bare Cu(111), surface Cu atom (bonded to 9 Cu, and to Cl of the adsorbate; 0.1 Å above the adsorbate-free surface's top heavy atom; one of 3 alike) beside the adsorbed product of the step HfCl4 → HfCl3* + Cl*, coverage 1.14 per nm² / r²SCAN on r²SCAN+rVV10 geometries (remark: the product may have lower forms) / Bader charge on Cu in the ground state 0.14 e / q_Bader(Cu) with the core hole (hole charge included) 0.64 e
one Cu atom on free-standing monolayer 1H-WSe2 with two neighbouring empty Se columns, where it lands / r²SCAN+rVV10 / Bader effective charge of Cu, positive for electron loss 0.04 e / Cu magnetic moment (Hirshfeld) 0.08 Bohr magnetons / total magnetic moment 1 Bohr magnetons / minimum Cu–W distance 2.56 Å / minimum Cu–Se distance 2.68 Å